At the r2SCAN+U shifted to the HSE06 gap level, VP3O9 (P212121) shows a refractive index na at 589 nm of 1.67, a refractive index at 589 nm for light polarized along b of 1.63 and an index of refraction along c at a wavelength of 589 nm of 1.66.
According to r2SCAN+U shifted to the HSE06 gap, Cr1 Ge1 O6 Sb1 (P42nm) has a no(589 nm) of 2.01 and an index of refraction along c at a wavelength of 589 nm of 2.13.
According to r2SCAN shifted to the HSE06 gap, Al2 B8 Ba4 Cl3 Na1 O18 (P42nm) has a no(589 nm) of 1.67 and an index of refraction along c at a wavelength of 589 nm of 1.69.
According to r2SCAN shifted to the HSE06 gap, Mn1 Nd4 O1 Se6 (P63mc) has a no(589 nm) of 2.90 and an index of refraction along c at a wavelength of 589 nm of 2.98.
According to r2SCAN+U shifted to the HSE06 gap, Co1 Cs2 O4 Si1 (Cmc21) has a refractive index na at 589 nm of 1.74, a refractive index at 589 nm for light polarized along b of 1.73 and an index of refraction along c at a wavelength of 589 nm of 1.74.
At the r2SCAN shifted to the HSE06 gap level, PbP6N12H4 (Fmm2) shows a refractive index na at 589 nm of 2.02, a refractive index at 589 nm for light polarized along b of 2.04 and an index of refraction along c at a wavelength of 589 nm of 2.03.
According to r2SCAN+U shifted to the HSE06 gap, Cl6 Mg1 Sn1 V1 (P-31c) has a no(589 nm) of 2.00 and an index of refraction along c at a wavelength of 589 nm of 2.01.
At the r2SCAN+U shifted to the HSE06 gap level, Bi1 Ca2 Mn1 O6 (P21/m) shows a RI at 589 nm (vibration direction 25° from a) of 2.39, a refractive index at 589 nm for light polarized along b of 2.60 and a n (λ = 589 nm, E at 21° to c) of 3.04.
At the r2SCAN+rVV10 shifted to the HSE06 gap level, C6H9GdO9 (P21) shows a n (λ = 589 nm, E at 24° to c) of 1.59, a refractive index at 589 nm for light polarized along b of 1.60 and a RI at 589 nm (vibration direction 51° from a) of 1.63.
At the r2SCAN shifted to the HSE06 gap level, O6 Tl1 U1 V1 (C2) shows a n (λ = 589 nm, E at 29° to c) of 1.89, a refractive index at 589 nm for light polarized along b of 2.04 and a RI at 589 nm (vibration direction 35° from a) of 2.05.
At the r2SCAN+rVV10 shifted to the HSE06 gap level, Bi1 Br2 La1 O2 (P4mm) shows a no(589 nm) of 2.42 and an index of refraction along c at a wavelength of 589 nm of 2.29.
At the r2SCAN shifted to the HSE06 gap level, N3 P1 Sm1 (C2/c) shows a refractive index at 589 nm for light polarized along b of 2.38, a RI at 589 nm (vibration direction 26° from a) of 2.43 and a n (λ = 589 nm, E at 29° to c) of 2.49.
According to r2SCAN+rVV10 shifted to the HSE06 gap, C13H9Cl2N5OS2 (P-1) has a RI at 589 nm (vibration direction 19° from a) of 1.71, a real part of the refractive index at 589 nm with the electric field 24° off the b axis of 1.90 and a n (λ = 589 nm, E at 60° to c) of 2.02.
According to r2SCAN+U shifted to the HSE06 gap, Mn3 O8 Zn3 (C2/m) has a n (λ = 589 nm, E at 26° to c) of 2.44, a refractive index at 589 nm for light polarized along b of 2.48 and a RI at 589 nm (vibration direction 61° from a) of 2.52.
According to r2SCAN+rVV10 shifted to the HSE06 gap, Ge1 Rb1 S3 Sc1 (P21/m) has a n (λ = 589 nm, E at 20° to c) of 2.48, a RI at 589 nm (vibration direction 42° from a) of 2.91 and a refractive index at 589 nm for light polarized along b of 3.45.
At the r2SCAN shifted to the HSE06 gap level, CaSiN2 (Pbca) shows a refractive index na at 589 nm of 2.16, a refractive index at 589 nm for light polarized along b of 2.14 and an index of refraction along c at a wavelength of 589 nm of 2.14.
At the r2SCAN+rVV10 shifted to the HSE06 gap level, Ce3 Rb4 S8 Sc1 (R-3m) shows a no(589 nm) of 2.13 and an index of refraction along c at a wavelength of 589 nm of 2.01.
At the r2SCAN+rVV10 shifted to the HSE06 gap level, As1 Ge1 S1 (Pnna) shows a refractive index na at 589 nm of 3.15, a refractive index at 589 nm for light polarized along b of 3.20 and an index of refraction along c at a wavelength of 589 nm of 3.07.
According to r2SCAN shifted to the HSE06 gap, Rb3Li2RhF9 (P-3m1) has a no(589 nm) of 1.60 and an index of refraction along c at a wavelength of 589 nm of 1.57.
According to r2SCAN+rVV10 shifted to the HSE06 gap, Br8 K3 Sn1 Tl3 (R-3m) has a no(589 nm) of 1.97 and an index of refraction along c at a wavelength of 589 nm of 2.00.
According to r2SCAN+rVV10 shifted to the HSE06 gap, Br6 K1 Na1 Pu1 (P-31c) has a no(589 nm) of 1.91 and an index of refraction along c at a wavelength of 589 nm of 1.88.
According to r2SCAN+rVV10 shifted to the HSE06 gap, Cs1 Gd1 Po2 (R-3m) has a no(589 nm) of 3.35 and an index of refraction along c at a wavelength of 589 nm of 2.90.
At the r2SCAN+U shifted to the HSE06 gap level, Ni1 O3 Pb1 (R3c) shows a no(589 nm) of 2.89 and an index of refraction along c at a wavelength of 589 nm of 2.65.
At the r2SCAN shifted to the HSE06 gap level, Li1 O2 Sm1 (P21/c) shows a n (λ = 589 nm, E at 6° to c) of 1.97, a refractive index at 589 nm for light polarized almost perpendicular to the bc plane of 1.98 and a refractive index at 589 nm for light polarized along b of 1.99.